First-principles data

[DFT-r2SCAN] Zn2Ga2O5 in R3m (remark: without LO-TO splitting): highest Γ-point phonon frequency = 685 cm-1
[DFT-r2SCAN] ordered Cd0.5Zn0.5S0.25Se0.75 in R3m: unit-cell parameter a = 4.102 Å, lattice constant c = 40.91 Å, D_calc = 5.220 g cm⁻³, average distance from each atom to its closest neighbor = 2.498 Å
[DFT-PBEsol] AlGa2B2P5 in Imm2 (remark: doubtful: the gap is so narrow that the bands may be inverted): me* = 0.32 mₑ
[Buckingham (force field)] anatase TiO2 in I4_1/amd, biaxial ε∥ = -1.6%, (001) plane: strain energy Es = 7.988 meV atom⁻¹, avg. in-plane stress (+ = tension) = -7.151 GPa
[r2SCAN+D3(BJ)] Na2ZrCl6 in R-3: E_form = -2.18 eV per atom; vs lab value: Na2ZrCl6 (P-3m1): formation enthalpy -2.113 eV/atom (298 K)
[DFT-r2SCAN] NaGeSb in P3m1: E_form = -0.24 eV per atom
[rVV10] WOCl4 in I4, +1% biaxial strain in the (001) plane, other dimensions held (remark: without LO-TO splitting): highest Γ-point phonon frequency = 769 cm-1
[rVV10] Ta2WSnSe8 in P3m1: volume = 23.5 Å^3/atom
[DFT-PBEsol] LiNbO3-type MgTiO3 in R3c, biaxial ε∥ = -1%, (10-10) plane: lowest Γ-point phonon frequency excluding acoustic modes (imaginary reported as negative) = 242.5 cm-1, ⟨ε∞⟩ = 5.183, direction-averaged n(0) = 2.276; vs lab value: unstrained MgTiO3 (geikielite (hexagonal), R-3): refractive index 2.19 (mean index)
[DFT-r2SCAN] Au2GeSb in R3m: density of states within about 0.2 eV of the Fermi energy = 0.430 states/eV per atom, average band velocity magnitude at EF = 9.200 10⁵ m/s, orientationally averaged unscreened plasma frequency = 7.087 eV, bare in-plane plasma frequency ωp,ab = 6.970 eV, bare c-axis plasma frequency ωp,c = 7.317 eV, ρ0λ averaged over transport directions = 10.15 10⁻¹⁶ Ω m²
[DFT-PBEsol] AlGeO3 in P-31m: bulk modulus K = 136 GPa
[DFT-r2SCAN] LuCo2B2 in Fddd: volume = 11.5 Å^3/atom
[DFT-r2SCAN] Sc6SnSi2Te3 in C2/m: E_form = -1.06 eV per atom
[N12] HgSc2Se2Te2 in C2, -1.5% biaxial strain in the (001) plane: volume = 32.4 Å^3/atom
[HSE06+D3(BJ)] HfZr2S2Se2Te2 in Cm: density of states within about 0.2 eV of the Fermi energy = 0.045 states/eV per atom
[WC] TaMoPtNi in Pmmm: density of states within about 0.2 eV of the Fermi energy = 0.772 states/eV per atom, average band velocity magnitude at EF = 3.761 10⁵ m/s